Q: What does r2SCAN meta-GGA give for a missing Si atom (VSi) in beta-silicon nitride (total magnetization (μB): 0 for q = -2, 1 for q = -3) (remark: a lower electronic state was found; such energies were too low in their lab check)?
A: The vertical photoionization energy (electron release from charge -3) is 4.35 eV and the vertical emission energy if radiative (hole capture at charge -3) is 0.64 eV.

Task: estimate the ωB97X-D3(BJ) result for ScBr$_{3}$ + SiH$_{2}$Cl$_{2}$ → Sc(SiHCl$_{2}$)Br$_{2}$ + HBr (silylation, gas phase).
Answer: Sc-Si distance (new bond in the first product) 2.61 Å, Sc-Si Mayer bond order (new bond in the first product) 0.73, Hirshfeld charge on the Sc in the first product 0.43 e, H-Br distance (new bond in the second product) 1.42 Å and H-Br Mayer bond order (new bond in the second product) 0.99

Task: estimate the CCSD(T)//PBE0-D3(BJ) result for the gas-phase reaction AlH2(EtCp) → AlH + cyclo[C(CH2CH3)CHCH2CHCH] (remark: the same calculation in ωB97M-V missed its lab check).
Answer: reaction enthalpy at 298 K 191.3 kJ/mol

Task: estimate the HSE06 hybrid DFT result for Os on Al's site in alpha-Al2O3 [R-3c] (net spin 2 μB at charge +1 and 1 μB at charge 0).
Answer: transition level above valence band (+1/0) 3.51 eV and transition level below conduction band (+1/0) 4.60 eV

Q: What does HSE06 hybrid DFT give for a Si DB (back bonds: 2 Ge, 1 Si) near the HfO$_{2}$/SiO$_{2}$/Si$_{0.75}$Ge$_{0.25}$(001) interface (Si$_{0.75}$Ge$_{0.25}$ pseudomorphic to Si) (0.6 Å into the Si0.75Ge0.25 from interface 4, the lower (001) face of Si0.75Ge0.25 against SiO2, total charge +1, reaction: Si-H + H in a bond of the channel → bare Si + H2) (remark: one path at one site in one model; an end point may not be fully relaxed; the path dips below its end; this method missed its lab check)?
A: The reverse barrier is 0.20 eV and the reaction energy (final less initial state) is 0.57 eV.

Q: What does rev-vdW-DF2 give for a single Cu adatom on TiN(111), with a full layer of O in the places of the next N, and H on one O in three (remark: the same calculation in r2SCAN+rVV10 missed its lab check on barriers; the adatom is only metastable, as it can react with the surface; an idealized termination)?
A: The hopping diffusion barrier in the easiest direction is 0.109 eV.

Task: estimate the harmonic transition-state theory on rev-vdW-DF2 result for the reaction SiH2SiH2* → 2 SiH2* on Si/Ti-terminated C54-TiSi2(131) (axes a < b < c) (remark: this method missed its lab check on barriers; the saddle has no imaginary mode on a rigid slab; the barrier may be too low, as DFT didn't follow the whole path).
Answer: log10 of the forward rate constant in s⁻¹ (200 °C) 10.8, log10 of the forward rate constant in s⁻¹ (300 °C) 11.1, log10 of the forward rate constant in s⁻¹ (400 °C) 11.3 and log10 of the backward rate constant in s⁻¹ (300 °C, per site at unit coverages) 2.9

Q: What does HSE06 ΔSCF on r2SCAN geometries give for Sn on Mg's site in MgO [Fm-3m] (charge +2, atom: Mg with 6 O at 2.04 to 2.16 Å, 3.1 Å from the defect) (remark: such values missed their lab check, which had only other elements; the frozen core may make Mg's shifts 10 to 20% too large)?
A: The core-level Mg 2p binding-energy shift (relative to the perfect crystal) is 0.88 eV.

Q: What does r2SCAN with half a core hole give for an O atom (neighbours Ga at 1.91 Å (which has 5 O), Zn at 2.01 Å (4 O), In at 2.17 Å (5 O), In at 2.21 Å (5 O); 2.6 Å from the defect) at an O vacancy (charge +2; the missing O was bonded to 2 In, 1 Ga and 1 Zn; nearest metals In at 2.3 Å, Zn at 2.4 Å, In at 2.5 Å, Ga at 2.8 Å and Zn at 3.3 Å) in amorphous form of InGaZnO$_{4}$ (convolved with a 1 eV broadening function, energies calibrated on the observed peak of ZnO) (remark: not checked against measurements; a learned potential made the glass)?
A: The peak cross-section of the O K-edge absorption (1st of 2 peaks) is 1.32 Mb and the peak cross-section of the O K-edge absorption (2nd of 2 peaks) is 1.01 Mb.

Q: What does LDA on r2SCAN+rVV10 geometries give for the 180° domain wall on the (10-10) plane in wurtzite Al$_{0.917}$Lu$_{0.083}$N (IDB* zigzag inversion boundary, a single random decoration of 216 lattice sites) (remark: not checked against measurements)?
A: The wall energy is 213 mJ/m² and the mean barrier for the wall to move one step, held flat is 502 mJ/m².

Q: What does a collision-limit estimate on PBE0-D3(BJ) give for the gas-phase reaction IrCp(C2H4)2 → IrCp(C2H4) + C2H4 (remark: not checked against measurements)?
A: The log10 of an upper bound on the high-pressure rate constant in s⁻¹ (200 °C) is -4.3, the log10 of an upper bound on the high-pressure rate constant in s⁻¹ (300 °C) is -0.3 and the log10 of an upper bound on the high-pressure rate constant in s⁻¹ (400 °C) is 2.5.

Task: estimate the transition-state theory with Eckart tunneling on PBE0-D3(BJ)//ωB97X-D3(BJ) result for gas-phase ligand exchange between HfF$_{4}$ and SiH$_{2}$Cl$_{2}$ to form HfHF$_{3}$ and SiHCl$_{2}$F (remark: not checked against measurements).
Answer: log10 of the rate constant in cm³ molecule⁻¹ s⁻¹ (100 °C, high-pressure limit) -24.6, log10 of the rate constant in cm³ molecule⁻¹ s⁻¹ (200 °C, high-pressure limit) -22.5, log10 of the rate constant in cm³ molecule⁻¹ s⁻¹ (300 °C, high-pressure limit) -21.2 and log10 of the rate constant in cm³ molecule⁻¹ s⁻¹ (400 °C, high-pressure limit) -20.2